First-principles data

* θ-Al2O3 (C2/m), F on O's site next to Mg on Al's site, in its lowest form at each charge: HSE06 (remark: the supercell may bias an open shell's anisotropy; not checked against measurements) formation energy relative to the unstrained crystal at -1.5% hydrostatic volume strain, charge +1, Fermi energy at the valence band edge 130 meV, formation energy relative to the unstrained crystal at +1.5% hydrostatic volume strain, charge +1, Fermi energy at the valence band edge -133 meV, ΔE_form (-2% biaxial strain, (001) plane, q = +1, E_F at VBM) 267 meV, ΔE_form (+2% biaxial strain, (001) plane, q = +1, E_F at VBM) -285 meV, strain-induced shift in formation energy for charge state q = +1 with E_F at the valence band maximum, uniaxial stress along [100], ε = -1% 23 meV, strain-induced shift in formation energy for charge state q = +1 with E_F at the valence band maximum, uniaxial stress along [100], ε = +1% -24 meV
* monoclinic hafnium(IV) oxide, Sn-S pair (SnHf–SO), ground-state configuration in each charge state: HSE06 (remark: not checked against measurements) formation energy relative to the unstrained crystal at -1.5% hydrostatic volume strain, charge +2, Fermi energy at the valence band edge 115 meV, formation energy relative to the unstrained crystal at +1.5% hydrostatic volume strain, charge +2, Fermi energy at the valence band edge -146 meV, ΔE_form (-2% biaxial strain, (001) plane, q = +2, E_F at VBM) 284 meV, ΔE_form (+2% biaxial strain, (001) plane, q = +2, E_F at VBM) -365 meV, strain-induced shift in formation energy for charge state q = +2 with E_F at the valence band maximum, uniaxial stress along [100], ε = -1% -4 meV, strain-induced shift in formation energy for charge state q = +2 with E_F at the valence band maximum, uniaxial stress along [100], ε = +1% -1 meV
* diamond (carbon), S-B pair (SC–BC), ground-state configuration in each charge state: HSE06 formation energy relative to the unstrained crystal at -1.5% hydrostatic volume strain, charge -1, Fermi energy at the valence band edge 449 meV, formation energy relative to the unstrained crystal at +1.5% hydrostatic volume strain, charge -1, Fermi energy at the valence band edge -442 meV, change in defect formation energy at -2% biaxial strain in the (001) plane, most favorable orientation, charge state -1, Fermi level at the VBM 607 meV, change in defect formation energy at +2% biaxial strain in the (001) plane, most favorable orientation, charge state -1, Fermi level at the VBM -1863 meV, ΔE_form (-1% strain, uniaxial stress ∥ [110], q = -1, E_F at VBM, most stable orientation) 95 meV, ΔE_form (+1% strain, uniaxial stress ∥ [110], q = -1, E_F at VBM, most stable orientation) -720 meV